Computed values

## Cs₂ZrCl₄Br₂ in C2/m, #12, neutral Cs vacancy (V_Cs), 36-atom cell
DD-r2SCANH results
net spin moment of the cell: 1 μB
largest spin moment on one atom: 0.250 μB

## NbIr in Pmma, #51, Fe substituting for Nb (Fe_Nb) (site 2 of 2), 1 in 12
HSEsol results
remark: doubtful
net spin moment of the cell: 2.49 μB

## NaBeAs in P6₃/mmc, #194, Pb substituting for Na (Pb_Na), 1 in 8
TASK results
net spin moment of the cell: 0.997 μB
largest spin moment on one atom: 0.181 μB

## gamma-GaSe in R3m, Pt substituting for Ga (site 1 of 2), 1 in 14
r2SCAN+D3(BJ) results
net spin moment of the cell: 1 μB
largest spin moment on one atom: 0.335 μB

## Rb₂CuF₅ in P4/mmm, #123, neutral Rb vacancy (V_Rb), 32-atom cell
vdW-DF-cx results
remark: doubtful
net spin moment of the cell: 0.019 μB
largest spin moment on one atom: 0.603 μB

## AgInSnTe₄ in I4̄, #82, Nb substituting for Sn (Nb_Sn), 1 in 5
PBEsol results
net spin moment of the cell: 1 μB
largest spin moment on one atom: 0.573 μB

## Fr₃HCl₂ in P3̄m1, #164, Ba substituting for Fr (Ba_Fr) (next to 3 Cl and 3 H), 1 in 12
r2SCAN+D3(BJ) results
net spin moment of the cell: 0.995 μB
largest spin moment on one atom: 0.059 μB

## Dion–Jacobson phase CsSr₂Nb₃O₁₀, Mo substituting for Nb (Mo_Nb) (6-fold site), 1 in 6
LDA results
remark: doubtful
net spin moment of the cell: 0.152 μB
largest spin moment on one atom: 0.093 μB

## Na₂NiO₂ in Cmc2₁, #36, Cr substituting for Ni (Cr_Ni), 1 in 6
PBEsol results
net spin moment of the cell: 4 μB
largest spin moment on one atom: 2.878 μB

## monoclinic Sr₂SiO₄, In substituting for Si (In_Si), 1 in 4
PBEsol results
net spin moment of the cell: 0.999 μB
largest spin moment on one atom: 0.406 μB

## Ga₈P₃As₅ in R3m, #160, neutral As vacancy (V_As) (site 3 of 5), 48-atom cell
HSE06 results
remark: doubtful
net spin moment of the cell: 0.500 μB
largest spin moment on one atom: 0.053 μB

## KLaSiSe4 in P21, Bi substituting for Si, 1 in 4
PBEsol results
net spin moment of the cell: 1 μB
largest spin moment on one atom: 0.213 μB